* dimerized (100) surface of Si0.5Ge0.5 with (2×1) periodicity and one hydrogen atom adsorbed on each dimer atom, Cl atom (in AlCl2; bonded to Al; one of 2 alike) of the adsorbed product of the step Si-H* + AlCl3 → Si-AlCl2* + HCl, surface coverage 0.82 nm⁻²: r²SCAN+rVV10 (remark: one random arrangement of the alloy; the product may have lower forms) bonded Cl–Al distance 2.09 Å, z coordinate relative to the highest non-hydrogen atom of the slab without adsorbate 3.5 Å